{"formula": "InGa2Al2Sb5(010)", "sg": "Cm, No. 8", "case": "8.8-Å-thick slab", "xc": "r2SCAN+SOC", "remark": "doubtful: it includes the strain energy of another functional's geometry", "surface formation energy [J/m^2]": 0.55}
{"formula": "TiAuZnGa", "sg": "Pmmm, No. 47", "case": "Cu_Zn, 1 of 8 replaced", "xc": "r²SCAN", "lattice parameter a [angstrom]": 3.886, "b-axis lattice constant [angstrom]": 3.915, "c-axis lattice parameter [angstrom]": 4.092, "average of the 12 shortest interatomic distances from the doping site [angstrom]": 2.781, "volumetric strain based on volume per atom [%]": -0.420}
{"formula": "Ta3Pd7Au2", "sg": "I4/mmm, No. 139", "xc": "N12", "average DOS within approximately ±0.4 eV of the Fermi level [states/eV per atom]": 0.513}
{"formula": "Fe2Co3", "case": "(0001) film, about 8 Å thick ({111} on the underlying cubic axes), with Ni for the outermost Co", "xc": "HSE", "magnetic moment [μ_B/atom]": 2.19}
{"formula": "ScNi2Al2(100)", "sg": "P4/nmm, No. 129", "case": "5.7-Å-thick slab", "xc": "r2SCAN+rVV10", "work function φ [eV]": 4.30}
{"formula": "TaMo2S6", "case": "neutral Vac_S (next to 2 Mo and 1 Ta) in a sheet, calculated in a cell of 27 atoms", "xc": "LDA", "work function φ [eV]": 5.82}
{"formula": "Rb2TaF2Br4", "sg": "C2/m, No. 12", "xc": "PET-MAD-S 1.6 (machine-learned potential)", "formation enthalpy [eV per atom]": -2.19}
{"formula": "V3Al", "sg": "Pm-3n", "case": "Cr substituting for Al, 1 in 8", "xc": "GGA-PBEsol", "substitution energy E_sub [eV]": 0.03}
{"formula": "TiAl3N4", "sg": "I4/mmm, No. 139", "case": "neutral Vac_Al (site 1 of 2), calculated in a cell of 40 atoms", "xc": "HISS", "average DOS within approximately ±0.4 eV of the Fermi level [states/eV per atom]": 0.148}
{"formula": "rutile-type SiO2", "xc": "GGA-PBEsol", "average electron effective mass [m0]": 0.43, "experimental value": "SiO2 (amorphous): electron mass 0.5 m_e (film, tunnelling effective mass, thermally grown thin oxide, Fowler-Nordheim tunnelling)"}
{"formula": "MgZrPd2", "sg": "P4/mmm", "xc": "HSE", "average DOS within approximately ±0.2 eV of the Fermi level [states/eV per atom]": 0.550, "avg. Fermi velocity v_F [10⁵ m/s]": 5.389}
{"formula": "NaBeAs", "sg": "P63/mmc, No. 194", "case": "neutral Vac_As, calculated in a cell of 54 atoms", "xc": "r²SCAN", "M_tot per cell [Bohr magnetons]": 1, "maximum spin magnetic moment on a single atom [Bohr magnetons]": 0.038}
{"formula": "Nb5Ru", "sg": "C2/m", "case": "Ta substituting for Nb (site 1 of 3), 1 in 20", "xc": "GGA-PBEsol", "lattice parameter a [angstrom]": 4.560, "b-axis lattice constant [angstrom]": 13.69, "c-axis lattice parameter [angstrom]": 3.213, "average of the 8 shortest interatomic distances from the doping site [angstrom]": 2.781, "volumetric strain based on volume per atom [%]": 0.003}
{"formula": "Li4ZnN2(11-20)", "sg": "R-3m, No. 166", "case": "5.4-Å-thick slab", "xc": "HSE", "valence band maximum below the vacuum level [eV]": 4.38}
{"formula": "In2AlPAs2", "sg": "P3m1, No. 156", "case": "neutral In_As (site 2 of 4), calculated in a cell of 48 atoms", "xc": "r²SCAN", "average outward breathing displacement of the defect's nearest neighbours [angstrom]": 0.152, "largest atomic shift in the host crystal [angstrom]": 0.196}
{"formula": "Zr3InCN", "sg": "P-3m1", "case": "neutral Zr-on-In antisite, 36-atom cell, from the pure elements", "xc": "r²SCAN", "ΔE_f [eV]": 1.26}
{"formula": "InAlS3", "sg": "Cmc21, No. 36", "xc": "PET-OMat-S+D3(BJ) (machine-learned potential)", "formation enthalpy [eV per atom]": -0.92}
{"formula": "AuSnSb2", "sg": "I-42d, No. 122", "xc": "GGA-PBEsol", "average DOS within approximately ±0.2 eV of the Fermi level [states/eV per atom]": 0.493}
{"formula": "MgPt2Si2", "sg": "C2/m, No. 12", "case": "neutral C_i, supercell size: 30 atoms, reference: pure elements", "xc": "r2SCAN+SOC", "remark": "doubtful: it includes the strain energy of another functional's geometry", "ΔE_f [eV]": 2.52}
{"formula": "MgLa2MnO6", "sg": "R-3, No. 148", "case": "Ca_Mg, 1 of 4 replaced", "xc": "r²SCAN", "remark": "doubtful", "substitution energy E_sub [eV]": 0.58}
{"formula": "pyrite-type PtN2", "case": "Cr_Pt, 1 of 8 replaced", "xc": "r2SCAN+rVV10", "remark": "doubtful: the moment doesn't fit the electron count, so bands are partly filled on this k-mesh", "M_tot per cell [Bohr magnetons]": 2.931, "maximum spin magnetic moment on a single atom [Bohr magnetons]": 2.925}
{"formula": "ZrPd5Ga", "sg": "P4/mmm", "case": "neutral Pd vacancy (12-fold site), 28-atom cell, from the pure elements", "xc": "GGA-PBEsol", "ΔE_f [eV]": 2.24}
{"formula": "Zr8Cu", "sg": "I4/mmm", "case": "(001) surface, 6.3 Å film", "xc": "r²SCAN", "avg. NN distance r_NN [angstrom]": 2.945, "film thickness (nucleus to nucleus) [angstrom]": 4.293, "shortest interatomic distance d_min [angstrom]": 2.840}
{"formula": "hcp Fe", "sg": "P63/mmc", "case": "Ir substituting for Fe, 1 in 36", "xc": "r²SCAN", "average DOS within approximately ±0.4 eV of the Fermi level [states/eV per atom]": 1.047, "spin polarisation near the Fermi level [%]": -62.09, "maximum spin magnetic moment on a single atom [Bohr magnetons]": 2.658}